First-principles data

- ordered SrZn0.5Cd1.5SnSi (C2): r2SCAN mean distance d_avg of the 5 nearest atoms from the Sn site 2.819 Å